When the Cl_O–H_i center in monoclinic ZrO2 (charge -1, spin 1/2, on the O site with 3 Zr at a mean 2.09 Å, about C1 symmetry, nucleus: Zr with 6 O at 2.12 to 2.30 Å and 1 Cl at 2.47 Å, with the most spin) is calculated with HSE (remark: hardly checked against measurements for such a metal; much of the isotropic part may be the PAW potential's error; the isotropic part is numerically unsure by about 3 MHz; the orbital term is left out, and may be large; the isotropic part lacks core polarization), the ⁹¹Zr principal hyperfine coupling constant of smallest magnitude is 56.2 MHz, the intermediate-magnitude principal value of the ⁹¹Zr hyperfine tensor is 71.7 MHz and the ⁹¹Zr principal hyperfine coupling constant of largest magnitude is 99.0 MHz.